Simulation summary

KNiCl3 (P63/mmc) was studied in r²SCAN+rVV10, where its total magnetic moment per atom equals 0.00 μB per atom.
CeGd2Au2 (Pbam) was studied in r²SCAN, where its total magnetic moment per atom equals 0.00 μB per atom.
Within GGA-PBE, LiSrAuGe (P3m1) is found to have a total magnetic moment per atom of 0.00 μB per atom.
KAgF2 (R-3m) was studied in r²SCAN, where its total magnetic moment per atom equals 0.00 μB per atom.